Ga2AlInAs3Sb (space group Cm) by PBEsol+D3(BJ) (remark: doubtful: it includes the strain energy of another functional's geometry) -> ΔH_mix relative to Ga2Al2As3Sb (Cmm2) and Ga2In2As3Sb (Cmm2) 3.537 meV per atom
InAl3Ga4As6Sb2 (space group Cm) by PBEsol+D3(BJ) (remark: doubtful: it includes the strain energy of another functional's geometry) -> ΔH_mix relative to Ga2Al2As3Sb (Cmm2) and Ga2In2As3Sb (Cmm2) 4.943 meV per atom